1. Ca2Mg3Cu4 (C2/m): r²SCAN σ_abs/V for a small spherical nanoparticle in water at λ = 400–700 nm 26 μm²/μm³, σ_abs/V for a small spherical nanoparticle in water at λ = 700–1350 nm 3.1 μm²/μm³
2. LaY4Au5 (P4/mmm): r²SCAN σ_abs/V for a small spherical nanoparticle in water at λ = 400–700 nm 31 μm²/μm³, σ_abs/V for a small spherical nanoparticle in water at λ = 700–1350 nm 6.7 μm²/μm³
3. hexagonal close-packed Re: r²SCAN σ_abs/V for a small spherical nanoparticle in water at λ = 400–700 nm 9.4 μm²/μm³, σ_abs/V for a small spherical nanoparticle in water at λ = 700–1350 nm 4.5 μm²/μm³
4. SrAu4Ga2Sn (R-3m): r²SCAN σ_abs/V for a small spherical nanoparticle in water at λ = 400–700 nm 10 μm²/μm³, σ_abs/V for a small spherical nanoparticle in water at λ = 700–1350 nm 2.5 μm²/μm³
5. Ni2IrZn (Pmm2): r²SCAN σ_abs/V for a small spherical nanoparticle in water at λ = 400–700 nm 14 μm²/μm³, σ_abs/V for a small spherical nanoparticle in water at λ = 700–1350 nm 3.5 μm²/μm³
6. ScNiRuGa (F-43m): r²SCAN σ_abs/V for a small spherical nanoparticle in water at λ = 400–700 nm 13 μm²/μm³, σ_abs/V for a small spherical nanoparticle in water at λ = 700–1350 nm 5.9 μm²/μm³
7. Cu3Ag (C2/m): r²SCAN σ_abs/V for a small spherical nanoparticle in water at λ = 400–700 nm 31 μm²/μm³, σ_abs/V for a small spherical nanoparticle in water at λ = 700–1350 nm 0.93 μm²/μm³
8. Zr3RhIrAuZn3 (P-6): r²SCAN σ_abs/V for a small spherical nanoparticle in water at λ = 400–700 nm 14 μm²/μm³, σ_abs/V for a small spherical nanoparticle in water at λ = 700–1350 nm 5.9 μm²/μm³
9. Pd6Sb2As (P-62m): r²SCAN σ_abs/V for a small spherical nanoparticle in water at λ = 400–700 nm 20 μm²/μm³, σ_abs/V for a small spherical nanoparticle in water at λ = 700–1350 nm 6.3 μm²/μm³
10. LaIr6Si4 (P-6m2): r²SCAN σ_abs/V for a small spherical nanoparticle in water at λ = 400–700 nm 10 μm²/μm³, σ_abs/V for a small spherical nanoparticle in water at λ = 700–1350 nm 4.8 μm²/μm³
11. Mg2NbPd3 (P4/mmm): r²SCAN σ_abs/V for a small spherical nanoparticle in water at λ = 400–700 nm 19 μm²/μm³, σ_abs/V for a small spherical nanoparticle in water at λ = 700–1350 nm 4.2 μm²/μm³
12. LaY3Te4 (Cmmm): r2SCAN+rVV10 σ_abs/V for a small spherical nanoparticle in water at λ = 400–700 nm 27 μm²/μm³, σ_abs/V for a small spherical nanoparticle in water at λ = 700–1350 nm 18 μm²/μm³
13. Y3In3Al2 (Cmcm): r²SCAN σ_abs/V for a small spherical nanoparticle in water at λ = 400–700 nm 15 μm²/μm³, σ_abs/V for a small spherical nanoparticle in water at λ = 700–1350 nm 6.0 μm²/μm³
14. La6CoRuSn2 (I4/mmm): r²SCAN σ_abs/V for a small spherical nanoparticle in water at λ = 400–700 nm 14 μm²/μm³, σ_abs/V for a small spherical nanoparticle in water at λ = 700–1350 nm 5.4 μm²/μm³
15. La2Rh3IrSi4 (P-4m2): r²SCAN σ_abs/V for a small spherical nanoparticle in water at λ = 400–700 nm 19 μm²/μm³, σ_abs/V for a small spherical nanoparticle in water at λ = 700–1350 nm 6.6 μm²/μm³
16. Ta5W3 (P4/mmm): r²SCAN σ_abs/V for a small spherical nanoparticle in water at λ = 400–700 nm 13 μm²/μm³, σ_abs/V for a small spherical nanoparticle in water at λ = 700–1350 nm 5.8 μm²/μm³
17. Ag7Au3Zn (P3m1): r²SCAN σ_abs/V for a small spherical nanoparticle in water at λ = 400–700 nm 38 μm²/μm³, σ_abs/V for a small spherical nanoparticle in water at λ = 700–1350 nm 1.6 μm²/μm³
18. TaNbMo2 (Fm-3m): r²SCAN σ_abs/V for a small spherical nanoparticle in water at λ = 400–700 nm 12 μm²/μm³, σ_abs/V for a small spherical nanoparticle in water at λ = 700–1350 nm 4.0 μm²/μm³
19. Nb2Rh3Ir3 (Pmmm): r²SCAN σ_abs/V for a small spherical nanoparticle in water at λ = 400–700 nm 5.7 μm²/μm³, σ_abs/V for a small spherical nanoparticle in water at λ = 700–1350 nm 2.7 μm²/μm³
20. Hf2ZrSb (Cmcm): r²SCAN σ_abs/V for a small spherical nanoparticle in water at λ = 400–700 nm 15 μm²/μm³, σ_abs/V for a small spherical nanoparticle in water at λ = 700–1350 nm 4.0 μm²/μm³
21. Ca3Ag8Zn (R3m): r²SCAN σ_abs/V for a small spherical nanoparticle in water at λ = 400–700 nm 38 μm²/μm³, σ_abs/V for a small spherical nanoparticle in water at λ = 700–1350 nm 2.8 μm²/μm³
22. Mg4Ag5Sn (P4/mmm): r²SCAN σ_abs/V for a small spherical nanoparticle in water at λ = 400–700 nm 11 μm²/μm³, σ_abs/V for a small spherical nanoparticle in water at λ = 700–1350 nm 2.9 μm²/μm³
23. W2Ir3Ga (P4/mmm): r²SCAN σ_abs/V for a small spherical nanoparticle in water at λ = 400–700 nm 9.5 μm²/μm³, σ_abs/V for a small spherical nanoparticle in water at λ = 700–1350 nm 4.5 μm²/μm³
24. La6AsTe3S2 (C2/m): r2SCAN+rVV10 σ_abs/V for a small spherical nanoparticle in water at λ = 400–700 nm 14 μm²/μm³, σ_abs/V for a small spherical nanoparticle in water at λ = 700–1350 nm 21 μm²/μm³